PET-OMAD-S (machine-learned potential) predicts that tetragonal TeMoO6 (space group No. 99) has a highest phonon frequency at q = 0 for the cell used in the calculation of 919.8 cm⁻¹.

PBE0@PBE gives a neutral Se vacancy in rhombohedral ordered ZnS0.5Se0.5 (space group No. 160) (28 atoms/cell) a calculated widest DOS gap near the Fermi level E_F of 3.642 eV and a calculated HOMO-LUMO energy gap ΔE_HL of 3.642 eV.